Compound  Case  Method  Remark  Projectile depth position (t = 1.2 fs) [Å]  Projectile depth position (t = 7.1 fs) [Å]  Projectile depth position (t = 13 fs) [Å]  Projectile depth position (t = 19.2 fs) [Å]  Projectile depth position (t = 25.9 fs) [Å]  Projectile depth position (t = 27.4 fs) [Å]
bare Si(111), with adatoms and rest atoms (2×2)  one impact of a neutral 25 eV Ar atom, normal incidence aimed 1.28 Å from one Si and 1.35 Å from another, these lying 1.3 Å and 1.8 Å below the top respectively, slab at 0 K, host's highest atom as depth zero with negative values above it  r²SCAN molecular dynamics  one trajectory, not a mean  -2.27  -1.62  -0.97  -0.32  0.31  0.44